adsorbate-free Ru(0001), surface Ru atom (bonded to 9 Ru, and to Cl of the adsorbate; level with the adsorbate-free surface's top heavy atom; one of 3 alike) beside the adsorbed product of the step HfCl4 → HfCl3* + Cl*, surface coverage 0.99 nm⁻²; PBEsol ΔSCF on r2SCAN+rVV10 geometries (remark: its lab check passed, but had no case like this; the product may have lower forms); Ru 3d5/2 core-electron binding energy (CEBE) from EF on a scale anchored to one measured line: 279.78 eV; Ru 3d5/2 relative binding energy (substrate line set to zero): -0.21 eV
pristine RuAl(110), surface Ru atom (bonded to 6 Al and 4 Ru, and to S of the adsorbate; 0.1 Å above the adsorbate-free surface's top heavy atom; one of 2 alike) beside intact adsorbed SO2, surface coverage 1.00 nm⁻²; RPBE ΔSCF on r2SCAN+rVV10 geometries (remark: its lab check passed, but had no case like this; its calibration, in a metal, may not carry over); Ru 3d5/2 core-electron binding energy (CEBE) from EF on a scale anchored to one measured line: 278.88 eV